Computed values

crystal	case	method	peak pull-back force F_max(Ti) [eV/Å]	displacement of Ti along the outward surface normal at the maximum restoring force [Å]	angle between the flight direction and the surface normal as the Ti comes clear [deg]	lateral KE of the ejected Ti as it comes clear [eV]	kinetic energy Ek of the slab as the titanium atom comes free of the surface [eV]	maximum displacement magnitude among slab atoms when the Ti recoil has just cleared the surface [Å]
bare rutile TiO2(110)	recoil ejection of Ti from the surface, kick along the outward normal to the Ti atom, which has 5 Ti-O bonds to the surface and lies 1.44 Å below the highest atom, 1.15 nm² cell at 0 K, one trajectory after a recoil of 27.24 eV	r2SCAN molecular dynamics	10.57	1.79	0	0.00	3.14	1.36